Calculated properties

Task: estimate the optB86b-vdW result for hexagonal ZrWMo<sub>2</sub>S<sub>8</sub> (P-6m2).
Answer: mean density of states in a window of roughly ±0.4 eV centred on E<sub>F</sub> 0.151 states/eV per atom

Q: What does HSE12s give for a neutral Ga-on-Al antisite (Ga<sub>Al</sub>) (10-fold site) in tetragonal Ca<sub>2</sub>Ga<sub>2</sub>Al<sub>5</sub> (P4/mmm) (36 atoms/cell)?
A: The mean density of states in a window of roughly ±0.4 eV centred on E<sub>F</sub> is 0.278 states/eV per atom.

Q: What does SOGGA give for a neutral Ir-site vacancy (V<sub>Ir</sub>) in tetragonal Zr<sub>2</sub>IrNi<sub>3</sub>Si<sub>4</sub> (P-4m2) (40 atoms/cell)?
A: The mean density of states in a window of roughly ±0.4 eV centred on E<sub>F</sub> is 0.404 states/eV per atom.

Q: What does PBEsol give for orthorhombic Ta<sub>4</sub>VNi (Amm2)?
A: The mean density of states in a window of roughly ±0.4 eV centred on E<sub>F</sub> is 1.088 states/eV per atom and the V<sub>5</sub>Ni–Ta<sub>5</sub>Ni mixing energy (Cmmm endmembers as reference) is 5.770 meV per atom.